First-principles data

We ran HSE06 hybrid DFT on C on O's site in monoclinic HfO2 (space group P21/c) (on the O site with 3 Hf neighbours at a mean 2.08 Å, net spin 0 μB at charge +4 and 1 μB at charge +3, in a metastable form at charge +3) (remark: it has rearranged away from the named sites; such energies were too low in their lab check) and found that its photon energy of vertical emission on electron capture at charge +4, if radiative is 1.60 eV and its vertical photoionisation energy for electron release from charge state +3 is 4.26 eV. When the etch step (*Si)3SiH + Br2(g) → (*Si)3SiBr + HBr(g) (Br2 replacing H) on Si(111), with one H on each top Si atom (1.15 nm² cell) is calculated with r2SCAN+rVV10 (remark: this method missed its lab check on barriers; a lower path may exist; other bonds change too; the products lie above the transition state; the saddle covers only part of the step), the barrier height measured from the adsorbed state is 0.67 eV and the TS energy relative to separated reactants is 0.35 eV. We ran ωB97X-D3(BJ) on gaseous RhCp(CO)(PF3)⁻ (doublet, anion of: carbonyl(cyclopentadienyl)(trifluorophosphine)rhodium) and found that its Hirshfeld charge on Rh is 0.11 e, its total Hirshfeld charge of the cyclopentadienyl group is -0.54 e, its sum of Hirshfeld atomic charges over the CO ligand is -0.28 e, its PF3 ligand charge (Hirshfeld) is -0.29 e, its Rh Hirshfeld spin population is 0.49 and its Hirshfeld spin on Cp is 0.23. When the band of the O-H stretch of hydrogen-bonded OH bonded to two Al (the higher in wavenumber of 2 such; one mode per cell) at the reacting site after the step O-H* + MoCl5 → O-MoCl4* + HCl on hydroxylated α-Al2O3(0001) (15.3 bridging OH/nm²) (1.4 nm² surface cell) is calculated with r2SCAN+rVV10 (remark: such values missed their lab check in r2SCAN+rVV10; the product may have lower forms), the harmonic frequency is 3639 cm⁻¹ and the ω_harm (D in place of H) is 2651 cm⁻¹. We ran LAK on r2SCAN geometries on an O atom (bonded to 3 In and 1 Zn; 3.09 Å from the defect) at interstitial H (charge -1; as a hydroxyl; nearest metals Zn at 2.5 Å, In at 2.6 Å, In at 2.7 Å, In at 3.4 Å and In at 3.6 Å) in In-Ga-Zn oxide (amorphous, 10:1:1 metal atomic ratio) (remark: such values missed their lab check; a learned potential made the glass; it may ionize in a larger cell; metals trap two of the electrons, and in HSE06 such forms are almost never as stable as charge +1; includes a lasting rearrangement of the glass) and found that its ¹⁷O quadrupolar coupling constant C_Q is -2.86 MHz. We ran LC-ωPBE-D3(BJ)/SMD//B3LYP-D4 with no outer waters on the aqueous conversion of [Mn(C2H6O7P2)(H2O)4] (octahedral, sextet, ligand bound by 2 phosphoryl O, protonated at alcohol O and phosphoryl O ×2) to [Mn(C2H6O7P2)(H2O)3] (trigonal bipyramidal, sextet, ligand bound by 2 phosphoryl O, protonated at alcohol O and phosphoryl O ×2) (balanced by liquid water; ligand, in any protonation state: 1-hydroxyethane-1,1-diphosphonate) (remark: not checked against measurements) and found that its ΔG° at 25 °C is 5.1 kJ/mol. We ran RPBE ΔSCF on r2SCAN+rVV10 geometries on a Ti atom (bonded to 2 Cl and 10 C) of gaseous dichlorobis(cyclopentadienyl)titanium (TiCp2Cl2) (isolated molecule) (remark: its calibration, in a metal, may not carry over; less sure for a transition metal in a compound) and found that its vacuum-referenced Ti 2p3/2 core-level binding energy calibrated against one experimental peak is 462.19 eV. We ran r2SCAN meta-GGA on a vacancy–Ga defect pair (V(O)–Ga(In)) in c-diindium trioxide (charge +2, on the In site with 6 O at 2.13 to 2.23 Å, atom: In with 5 O at 2.10 to 2.16 Å, 2.4 Å from the defect) and found that its ground-state partial charge on indium from Bader analysis is 1.87 e and its change in In Bader charge relative to the perfect crystal is -0.07 e. We ran r2SCAN-D4//PBE0-D3(BJ) on the gas-phase reaction SbH2(tBu) → SbH + isobutane (remark: not checked against measurements) and found that its ΔH_rxn at 298 K is 59.3 kJ/mol. When glide on (111) with slip vector 1/2[1-10] in aluminium (Al) (space group Fm-3m) is calculated with PBEsol on r2SCAN geometries (remark: not checked against measurements), the unstable stacking fault energy γ_usf with relaxation only normal to the slip plane is 358 mJ/m². We ran r2SCAN meta-GGA on an O atom (bonded to 2 In and 2 Ga; 3.51 Å from the defect) at interstitial H (charge -1; as H on metal; nearest metals Ga at 1.7 Å, In at 2.0 Å, Ga at 3.1 Å, Ga at 3.2 Å and Ga at 3.2 Å) in amorphous In-Ga oxide (In:Ga = 1:5) (remark: such values missed their lab check; a learned potential made the glass; usually not the lowest form at this charge; includes a lasting rearrangement of the glass; the sign means little, as η is near 1) and found that its ¹⁷O quadrupolar coupling constant C_Q is 2.54 MHz and its electric field gradient asymmetry parameter is 0.96. We ran transition-state theory on r2SCAN+rVV10 on the reaction Ru(EtCp)(NC4H4) → C11H12NRu* + H* (by C-H scission; Ru(EtCp)(NC4H4) = (ethylcyclopentadienyl)(pyrrolyl)ruthenium) on bare W(110) surface (10 Pa gas pressure, 1.13 nm² cell) (remark: this method missed its lab check on sticking probabilities; with estimated vibrations) and found that its log10(k_rev/s⁻¹) at 250 °C is 5.1 and its log10 of the reactive sticking probability at 250 °C is 0.0.